DFT results

Q: What does revPBE give for Ba2ZrTiO6 (space group P4mm, No. 99) (remark: doubtful: it includes the strain energy of another functional's geometry)?
A: The structural energy difference relative to the P4/mmm form is 2.56 meV per atom.

Q: What does PBE+U give for NaBiTi2O6 (space group P4mm, No. 99) (remark: doubtful: it includes the strain energy of another functional's geometry)?
A: The structural energy difference relative to the P4/mmm form is -1.00 meV per atom.

Task: estimate the revPBE result for L11 NiCu (remark: doubtful: it includes the strain energy of another functional's geometry).
Answer: structural energy difference relative to the P4/mmm form -41.62 meV per atom

Task: estimate the DFT (r2SCAN) result for LiInO2 (space group R-3m, No. 166).
Answer: structural energy difference relative to the P4/mmm form -277.9 meV per atom

Task: estimate the PBE+D3(BJ) result for NaBiS2 (space group R-3m, No. 166).
Answer: structural energy difference relative to the P4/mmm form -84.25 meV per atom

Task: estimate the SevenNet-0 (machine-learned potential) result for Sr2SnTiO6 (space group Fm-3m, No. 225).
Answer: structural energy difference relative to the P4/mmm form -7.57 meV per atom

Task: estimate the DFT (r2SCAN) result for Pb2ZrTiO6 (space group P4/mmm, No. 123) (Cmmm starting structure).
Answer: structural energy difference relative to the P4/mmm form 0.00 meV per atom

Task: estimate the r2SCAN+D4 result for ordered Mg0.75Zn0.25O (space group R-3m, No. 166).
Answer: structural energy difference relative to the P4/mmm form 1.30 meV per atom

Q: What does WC give for HfW (space group R-3m, No. 166) (remark: doubtful: it includes the strain energy of another functional's geometry)?
A: The structural energy difference relative to the P4/mmm form is 89.21 meV per atom.

Q: What does rigid-ion Morse (force field) give for Ca2ZrTiO6 (space group Amm2, No. 38) (remark: doubtful: it relaxed to a cell whose proportions differ from the given one's by over 8%)?
A: The structural energy difference relative to the P4/mmm form is -0.04 meV per atom.

Task: estimate the SCAN result for Ba2ZrHfO6 (space group P4/mmm) (started as P4mm) (remark: doubtful: it includes the strain energy of another functional's geometry).
Answer: structural energy difference relative to the P4/mmm form -0.48 meV per atom

Task: estimate the PBE+U result for Sr2HfTiO6 (space group P4mm, No. 99).
Answer: structural energy difference relative to the P4/mmm form 0.00 meV per atom

Q: What does DFT (PBE) give for CdCoO3 (space group P4/mmm, No. 123) (P4/mbm symmetry prior to optimization) (remark: doubtful: it includes the strain energy of another functional's geometry)?
A: The structural energy difference relative to the P4/mmm form is -0.03 meV per atom.

Q: What does rigid-ion Morse (force field) give for CaSrSn2O6 (space group Amm2, No. 38)?
A: The structural energy difference relative to the P4/mmm form is -0.09 meV per atom.

Task: estimate the PET-OMat-S (machine-learned potential) result for AuIn (space group Cmmm, No. 65).
Answer: structural energy difference relative to the P4/mmm form -11.79 meV per atom